Simulation summary

When Cr1 Mn1 O12 P3 Ti1 (space group R3c, No. 161) is calculated with r2SCAN+U shifted to the HSE06 gap, the onset of direct absorption at 1 per μm is 3.93 eV, the calculated onset above band gap is 0.14 eV, the onset of direct absorption at 10 per μm is 4.34 eV, the direct absorption at 589 nm is 0.00 per μm and the efficiency of an ideal solar cell 0.5 μm thick by direct absorption is 0.1 %. We ran r2SCAN+rVV10 shifted to the HSE06 gap on Bi1 Er2 K3 Te6 (space group C2/m, No. 12) (remark: 4f levels left out) and found that its onset of direct absorption at 1 per μm is 2.98 eV, its calculated onset above band gap is 0.26 eV, its onset of direct absorption at 10 per μm is 2.99 eV, its direct absorption at 589 nm is 0.00 per μm and its efficiency of an ideal solar cell 0.5 μm thick by direct absorption is 4.3 %. We ran r2SCAN+rVV10 shifted to the HSE06 gap on zincalstibite (Zn2AlSb(OH)12) and found that its onset of direct absorption at 1 per μm is 5.94 eV, its calculated onset above band gap is 1.14 eV, its onset of direct absorption at 10 per μm is 7.39 eV, its direct absorption at 589 nm is 0.00 per μm and its efficiency of an ideal solar cell 0.5 μm thick by direct absorption is 0.0 %. We ran r2SCAN+U shifted to the HSE06 gap on MgVO2 (space group R-3m) and found that its onset of direct absorption at 1 per μm is 3.93 eV, its calculated onset above band gap is 0.78 eV, its onset of direct absorption at 10 per μm is 4.24 eV, its direct absorption at 589 nm is 0.00 per μm and its efficiency of an ideal solar cell 0.5 μm thick by direct absorption is 0.1 %.